Mn1 O6 Pt1 Sb1 [#7] was studied in r²SCAN+U, where its elastic constant (C44) equals 103 GPa, its elastic constant (C55) equals 103 GPa, its elastic constant (C66) equals 147 GPa, its elastic constant (C15) equals 3.4 GPa, its elastic constant (C25) equals 2.4 GPa and its elastic constant (C35) equals -3.8 GPa.
Within r²SCAN+rVV10, Tl2AsCl5 [I4mm] is found to have an electron mass (in the ab plane) of 0.72 m_e and an electron mass (along c) of 0.81 m_e.
Within r²SCAN+U, Br6 In1 Na2 Pu1 [#146] is found to have a formation energy of -1.65 eV/atom.
Within r²SCAN shifted to the HSE06 gap, La3 O7 Sb1 [#63] is found to have a refractive index at 589 nm (along a) of 2.02, a refractive index at 589 nm (along b) of 2.00 and a refractive index at 589 nm (along c) of 2.02.
Within r2SCAN meta-GGA, Ti2MoRh [P4/mmm] is found to have an elastic constant (C11) of 255 GPa, an elastic constant (C12) of 205 GPa, an elastic constant (C13) of 125 GPa, an elastic constant (C33) of 335 GPa, an elastic constant (C44) of 58.5 GPa and an elastic constant (C66) of 61.6 GPa.
Au4 Sb1 Sn1 [#12] was studied in r2SCAN meta-GGA, where its nearest neighbours (Au–Sb) equals 2.85 Å, its nearest neighbours (Au–Au) equals 2.89 Å and its nearest neighbours (Au–Sn) equals 2.89 Å.
TiNb2Ge [Cmcm] was studied in r2SCAN meta-GGA, where its elastic constant (C11) equals 203 GPa, its elastic constant (C12) equals 85.3 GPa, its elastic constant (C13) equals 149 GPa, its elastic constant (C22) equals 306 GPa, its elastic constant (C23) equals 104 GPa and its elastic constant (C33) equals 223 GPa.
Au1 Mn1 Ni1 [#63] was studied in r2SCAN meta-GGA, where its resistivity times mean free path along worst axis equals 17.3 ×10⁻¹⁶ Ω m².
Ga1 In2 Ir2 Ni1 Ti3 [#38] was studied in r2SCAN meta-GGA, where its shear modulus equals 80.9 GPa, its Young's modulus equals 209 GPa, its Poisson ratio equals 0.29, its density equals 10.3 g/cm³, its hydrostatic bulk modulus equals 167 GPa and its universal anisotropy index equals 0.10.
Within HSE06 hybrid DFT, O15 Pd4 Sr7 [#7] is found to have a calculated least direct gap of 2.70 eV and a calculated band gap with spin-orbit coupling of 2.64 eV.
Within r2SCAN meta-GGA, Ba2 Ge4 Mg3 [#12] is found to have a mean Bader charge (Ba) of 1.20 e, a mean Bader charge (Mg) of 1.48 e and a mean Bader charge (Ge) of -1.71 e.
Within r²SCAN+rVV10, Cl6 In1 Na1 Rb2 [#14] is found to have a formation energy of -2.00 eV/atom.
Au1 Pd1 Ti1 Zr1 [#99] was studied in r2SCAN meta-GGA, where its mean Bader charge (Zr) equals 1.12 e, its mean Bader charge (Ti) equals 0.93 e, its mean Bader charge (Pd) equals -0.92 e and its mean Bader charge (Au) equals -1.09 e.
Within r2SCAN meta-GGA, Au1 Cu1 Pt2 [#166] is found to have a mean Bader charge (Pt) of -0.21 e, a mean Bader charge (Cu) of 0.39 e and a mean Bader charge (Au) of 0.04 e.
Within r2SCAN meta-GGA, Sc2Cu2Zn3 [C2/m] is found to have a field gradient Vzz (Sc) of 0.62 ×10²¹ V/m², a field gradient's asymmetry (Sc) of 0.07, a quadrupole coupling size (Sc) of 3.29 MHz, a highest NQR line (Sc) of 0.704 MHz, a field gradient Vzz (Cu) of 3.52 ×10²¹ V/m² and a field gradient's asymmetry (Cu) of 0.64.
Within HSE06 hybrid DFT, Be1 F6 Tl1 Y1 [#11] is found to have a calculated least direct gap of 6.86 eV, a calculated band gap with spin-orbit coupling of 6.36 eV and a calculated least direct gap with spin-orbit coupling of 6.52 eV.